Calculated properties

Compound; Symmetry; System; Method; Remark; Result
HfO2; Pca21; Zr on Hf's site next to a vacancy of O, charge +1, spin 1/2, on the O site with 3 Hf at a mean 2.10 Å, about C1 symmetry, nucleus: O with 3 Hf at 2.13 to 2.27 Å and 1 Zr at 2.16 Å, 2.16 Å from the atom with the most spin; PBEsol on HSE06 geometries; the electron may be partly the host's own; "a_iso(¹⁷O) -13.4 MHz; anisotropic ¹⁷O hyperfine coupling constant b (A∥ = a + 2b) -2.09 MHz; oxygen-17 quadrupole coupling constant (QCC) -1.16 MHz; net spin within the atom's Voronoi cell 0.015 electrons"
β-gallium(III) oxide; -; complex of C on the O site and Mg on the Ga site, charge 0, spin 1/2, on the O site with 3 Ga at a mean 1.91 Å and the Ga site with 6 O at a mean 2.00 Å, about C1 symmetry, nucleus: O with 3 Ga at 1.84 to 1.91 Å, 2.94 Å from the atom with the most spin; HSE06; -; "a_iso(¹⁷O) -20.9 MHz; anisotropic ¹⁷O hyperfine coupling constant b (A∥ = a + 2b) -4.27 MHz; oxygen-17 quadrupole coupling constant (QCC) 6.51 MHz; EFG asymmetry parameter η 0.16; net spin within the atom's Voronoi cell 0.026 electrons; PAW-sphere s spin population of the atom 0.002 electrons"
alpha-Al2O3; R-3c; Ga on Al's site next to interstitial O, charge +1, spin 1/2, about C1 symmetry, nucleus: O with 4 Al at 1.85 to 2.05 Å, 2.26 Å from the atom with the most spin; HSE06; -; "a_iso(¹⁷O) -26.5 MHz; anisotropic ¹⁷O hyperfine coupling constant b (A∥ = a + 2b) -19.8 MHz; oxygen-17 quadrupole coupling constant (QCC) 1.69 MHz; EFG asymmetry parameter η 0.46; net spin within the atom's Voronoi cell 0.112 electrons; PAW-sphere s spin population of the atom 0.004 electrons"
HZO; No. 7; complex of Y on the Zr site and a missing O atom, polar orthorhombic phase, Hf and Zr in alternate (001) planes, charge +2, spin 1/2, on the O site with 1 Hf and 2 Zr at a mean 2.11 Å, about C1 symmetry, nucleus: O with 2 Hf at 2.03 to 2.19 Å and 1 Zr at 2.15 Å, 4.97 Å from the atom with the most spin; HSE06; -; "a_iso(¹⁷O) -3.51 MHz; anisotropic ¹⁷O hyperfine coupling constant b (A∥ = a + 2b) -3.69 MHz; oxygen-17 quadrupole coupling constant (QCC) 1.68 MHz; EFG asymmetry parameter η 0.39; net spin within the atom's Voronoi cell 0.020 electrons; PAW-sphere s spin population of the atom 0.001 electrons"
wurtzite zinc oxide; No. 186; Mn on the Zn site, charge 0, spin 5/2, about C3v symmetry, nucleus: O with 3 Zn at 1.96 to 1.97 Å and 1 Mn at 2.04 Å, 2.04 Å from the atom with the most spin; PBEsol on HSE06 geometries; -; "a_iso(¹⁷O) -7.32 MHz; anisotropic ¹⁷O hyperfine coupling constant b (A∥ = a + 2b) -0.64 MHz; oxygen-17 quadrupole coupling constant (QCC) 1.29 MHz; net spin within the atom's Voronoi cell 0.092 electrons"
quartz-type germania; -; complex of Hf on the Ge site and a missing O atom, charge +1, spin 1/2, about C1 symmetry, nucleus: O with 2 Ge at 1.74 to 1.78 Å, 1.78 Å from the atom with the most spin; PBEsol on HSE06 geometries; this charge is never the stable one; "a_iso(¹⁷O) -23.7 MHz; anisotropic ¹⁷O hyperfine coupling constant b (A∥ = a + 2b) -22.1 MHz; oxygen-17 quadrupole coupling constant (QCC) -6.52 MHz; net spin within the atom's Voronoi cell 0.131 electrons"
α-quartz silica; -; K interstitial, charge 0, spin 1/2, about C1 symmetry, nucleus: O with 2 Si at 1.58 to 1.68 Å, 1.68 Å from the atom with the most spin; PBEsol on HSE06 geometries; this charge is never the stable one; "a_iso(¹⁷O) -132 MHz; anisotropic ¹⁷O hyperfine coupling constant b (A∥ = a + 2b) -13.3 MHz; oxygen-17 quadrupole coupling constant (QCC) -4.16 MHz; net spin within the atom's Voronoi cell 0.103 electrons"
bixbyite indium(III) oxide; -; complex of Ti on the In site and Zn on the In site, charge +1, spin 1/2, on the In site with 6 O at a mean 2.19 Å and the In site with 6 O at a mean 2.19 Å, about C1 symmetry, nucleus: O with 4 In at 2.15 to 2.29 Å, 2.66 Å from the atom with the most spin; r²SCAN on HSE06 geometries; "a lower, rearranged state exists; in a test radical the isotropic part was over 25% off the all-electron value"; "a_iso(¹⁷O) -18.5 MHz; anisotropic ¹⁷O hyperfine coupling constant b (A∥ = a + 2b) -20.8 MHz"
zircon-type ZrSiO4; -; missing O atom, charge +1, spin 1/2, about Cs symmetry, nucleus: O with 1 Si at 1.61 Å and 2 Zr at 2.15 to 2.30 Å, 1.61 Å from the atom with the most spin, mean of 2 alike; DD-PBE0 on HSE06 geometries; this charge is never the stable one; "a_iso(¹⁷O) -29.4 MHz; anisotropic ¹⁷O hyperfine coupling constant b (A∥ = a + 2b) -9.10 MHz; oxygen-17 quadrupole coupling constant (QCC) -3.08 MHz; net spin within the atom's Voronoi cell 0.053 electrons"
MgO; Fm-3m; B on Mg's site next to Ti on Mg's site, charge -1, spin 1, about Cs symmetry, nucleus: O with 5 Mg at 1.98 to 2.06 Å, 4.7 Å from the atom with the most spin; HSE06; -; "a_iso(¹⁷O) -3.36 MHz; anisotropic ¹⁷O hyperfine coupling constant b (A∥ = a + 2b) -0.57 MHz; oxygen-17 quadrupole coupling constant (QCC) 1.52 MHz; EFG asymmetry parameter η 0.05; net spin within the atom's Voronoi cell 0.009 electrons; PAW-sphere s spin population of the atom 0.001 electrons"
rutile titanium dioxide; No. 136; Ru on the Ti site, charge +2, spin 1, about C2 symmetry, nucleus: O with 1 Ru at 1.84 Å and 2 Ti at 2.12 to 2.13 Å, 1.84 Å from the atom with the most spin, mean of 2 alike; DD-PBE0 on HSE06 geometries; -; "a_iso(¹⁷O) -0.61 MHz; anisotropic ¹⁷O hyperfine coupling constant b (A∥ = a + 2b) -10.0 MHz; oxygen-17 quadrupole coupling constant (QCC) -2.77 MHz; net spin within the atom's Voronoi cell 0.066 electrons"
monoclinic zirconium dioxide; No. 14; W on the Zr site, charge -1, spin 3/2, about C1 symmetry, nucleus: O with 2 Zr at 2.03 to 2.08 Å and 1 W at 2.06 Å, 2.06 Å from the atom with the most spin; r²SCAN on HSE06 geometries; in a test radical the isotropic part was over 25% off the all-electron value; "a_iso(¹⁷O) -3.23 MHz; anisotropic ¹⁷O hyperfine coupling constant b (A∥ = a + 2b) 1.57 MHz"
cubic yttria; -; complex of N on the O site and a missing Y atom, charge 0, spin 1, on the Y site with 6 O at a mean 2.28 Å, about C1 symmetry, nucleus: O with 1 N at 1.26 Å and 2 Y at 2.61 to 2.63 Å, 1.26 Å from the atom with the most spin; r²SCAN on HSE06 geometries; in a test radical the isotropic part was over 25% off the all-electron value; "a_iso(¹⁷O) -40.3 MHz; anisotropic ¹⁷O hyperfine coupling constant b (A∥ = a + 2b) 24.9 MHz"
hafnon (hafnium silicate); -; complex of Y on the Hf site and Y on the Hf site, charge 0, spin 1, about C2h symmetry, nucleus: O with 1 Si at 1.61 Å, 1 Y at 2.20 Å and 1 Hf at 2.23 Å, 2.91 Å from the atom with the most spin, mean of 4 alike; PBEsol on HSE06 geometries; -; "a_iso(¹⁷O) -1.60 MHz; anisotropic ¹⁷O hyperfine coupling constant b (A∥ = a + 2b) -3.50 MHz; net spin within the atom's Voronoi cell 0.046 electrons"
Si2N2O; Cmc21; F on O's site next to P on Si's site, charge +1, spin 1/2, about C1 symmetry, nucleus: O with 2 Si at 1.61 to 1.63 Å, 2.98 Å from the atom with the most spin; r²SCAN on HSE06 geometries; in a test radical the isotropic part was over 25% off the all-electron value; "a_iso(¹⁷O) -6.83 MHz; anisotropic ¹⁷O hyperfine coupling constant b (A∥ = a + 2b) -2.97 MHz"
hexagonal La2O3; P-3m1; N on O's site next to Si on La's site, charge +1, spin 1/2, on the O site with 6 La at a mean 2.73 Å, about Cs symmetry, nucleus: O with 4 La at 2.33 to 2.41 Å, 3.0 Å from the atom with the most spin, mean of 2 alike; HSE06; this charge is never the stable one; "a_iso(¹⁷O) -0.17 MHz; anisotropic ¹⁷O hyperfine coupling constant b (A∥ = a + 2b) -0.88 MHz; oxygen-17 quadrupole coupling constant (QCC) 0.29 MHz; EFG asymmetry parameter η 0.89; net spin within the atom's Voronoi cell 0.004 electrons; atomic p spin population ρp (PAW sphere) 0.003 electrons"